Ho2CrO6 (space group C2/c) by DFT (r2SCAN) => incompressibility 134 GPa, modulus of rigidity 36 GPa, Young's modulus 99 GPa
OsRu2NbLu2 (space group P4/mmm, tetragonal) by DFT (r2SCAN) => E_f -0.43 eV atom⁻¹
Ba2NF (space group R-3m) by r2SCAN+rVV10 => density ρ 5.68 g/cm³, formation energy with respect to competing phases -17 meV/atom, E_coh per atom 4.56 eV atom⁻¹
SnIn2ZnPt2 (space group P-4m2, tetragonal) by DFT (r2SCAN) => volume 20.7 Å3/atom